{"compound": "manganese iron silicide MnFe2Si", "space_group": "P4/mmm, tetragonal", "method": "r²SCAN", "mean density of states in a window of roughly ±0.4 eV centred on EF [states/eV per atom]": 0.595, "spin polarization P close to the Fermi level [%]": -21.85, "maximum spin magnetic moment on a single atom [μB]": 3.312, "ΔE vs. Fm-3m order [meV atom⁻¹]": 70.46}